First-principles data

formula  space group  theory  result
Fe2Co2Al  #166  HSE06  elastic modulus C13 54.80 GPa; elastic modulus C33 314.0 GPa; elastic modulus C44 92.12 GPa; largest local magnetic moment (spin contribution) 3.179 μ_B; ν (Hill average) 0.213; speed of sound (longitudinal, polycrystalline) 6.393 km s⁻¹
IrPdSi  F-43m  LDA  E_f -0.62 eV/atom
Ge2S2SeTe  #156  vdW-DF3-opt2  computed bandgap energy 0.00 eV
BaLaF5  C2/c  PBEsol  E_f -4.04 eV/atom
hcp gold  -  vdW-DF-C09  minimum optical phonon frequency ω_min at the Γ point (imaginary modes negative) 49.12 cm-1
TiV3  Fm-3m  r2SCAN  cell volume per atom 14.1 A^3/atom
InAl4As2P3  #160  r2SCAN  cell length a 3.988 Å; c-axis lattice parameter 48.91 Å; ρ_calc 3.442 g cm⁻³; nearest-neighbor distance averaged over all atoms 2.410 Å
CdHg2ZnTe3S  #6  PBEsol  cell volume per atom 30.2 A^3/atom